Computed values

According to r²SCAN+rVV10 with HSE06 band edges, rhombohedral AlF$_3$(01$\bar{1}$2) grown on cubic BAs(110) has a valence band offset ΔE$_v$ (positive if lower in BAs) of -7.47 eV and a conduction band offset ΔE$_c$ (positive if lower in BAs) of 1.52 eV.
At the r²SCAN+rVV10 with HSE06 band edges level, cubic ZnSe$_2$(100) grown on tetragonal LaOF(001) shows a valence band offset ΔE$_v$ (positive if lower in LaOF) of 2.32 eV and a conduction band offset ΔE$_c$ (positive if lower in LaOF) of -2.42 eV.
According to r²SCAN+rVV10 with HSE06 band edges, Fm-3m Cs2PtCl6(110) on P21/m HfSe3(10-1) has a valence band offset ΔE$_v$ (positive if lower in HfSe$_3$) of -2.73 eV and a conduction band offset ΔE$_c$ (positive if lower in HfSe$_3$) of -0.40 eV.
According to r²SCAN+rVV10, tetragonal AlGaAs$_2$(100) [zincblende (110)] grown on cubic SiGe(110) (remark: not checked against measurements) has a valence band offset ΔE$_v$ (positive if lower in SiGe) of -0.64 eV and a conduction band offset ΔE$_c$ (positive if lower in SiGe) of 0.05 eV.
At the r²SCAN+rVV10 with HSE06 band edges level, α-Li$_2$O(111) grown on zircon-type NbBO$_4$(100) shows a valence band offset ΔE$_v$ (positive if lower in NbBO$_4$) of -0.52 eV and a conduction band offset ΔE$_c$ (positive if lower in NbBO$_4$) of 1.84 eV.
At the r²SCAN+rVV10 with HSE06 band edges level, cubic SrF$_2$(110) grown on monoclinic XeF$_4$(10$\bar{2}$) shows a valence band offset ΔE$_v$ (positive if lower in XeF$_4$) of -1.17 eV and a conduction band offset ΔE$_c$ (positive if lower in XeF$_4$) of 3.26 eV.
According to r²SCAN+rVV10 with HSE06 band edges, tetragonal Na$_2$HgO$_2$(001) grown on tetragonal Ba$_3$SiO$_5$(001) has a valence band offset ΔE$_v$ (positive if lower in Ba$_3$SiO$_5$) of -1.53 eV and a conduction band offset ΔE$_c$ (positive if lower in Ba$_3$SiO$_5$) of -3.68 eV.
At the r²SCAN+rVV10 with HSE06 band edges level, rhombohedral ZnPdF$_6$(01$\bar{1}$2) grown on rhombohedral InGaZnO$_4$(11$\bar{2}$0) shows a valence band offset ΔE$_v$ (positive if lower in InGaZnO$_4$) of -2.56 eV and a conduction band offset ΔE$_c$ (positive if lower in InGaZnO$_4$) of -1.65 eV.
According to r²SCAN+rVV10 with HSE06 band edges, rhombohedral Bi$_2$Te$_2$S(0001) grown on wurtzite-stannite Cu$_2$HgSiS$_4$(010) has a valence band offset ΔE$_v$ (positive if lower in Cu$_2$HgSiS$_4$) of 0.51 eV.
According to r²SCAN+rVV10 with HSE06 band edges, tetragonal NdOBr(001) grown on marcasite-type OsSb$_2$(010) (remark: 4f levels left out) has a valence band offset ΔE$_v$ (positive if lower in OsSb$_2$) of -2.29 eV and a conduction band offset ΔE$_c$ (positive if lower in OsSb$_2$) of 2.32 eV.
At the r²SCAN+rVV10 with HSE06 band edges level, Fm-3m CaS(100) on Pnma GdScO3(001) (remark: 4f levels left out) shows a valence band offset ΔE$_v$ (positive if lower in GdScO$_3$) of 0.73 eV and a conduction band offset ΔE$_c$ (positive if lower in GdScO$_3$) of -2.15 eV.
At the r²SCAN+rVV10 with HSE06 band edges level, zircon-type NbBO$_4$(100) grown on orthorhombic AlInN$_2$(010) [wurtzite (10-10)] shows a valence band offset ΔE$_v$ (positive if lower in AlInN$_2$) of -1.64 eV and a conduction band offset ΔE$_c$ (positive if lower in AlInN$_2$) of 0.15 eV.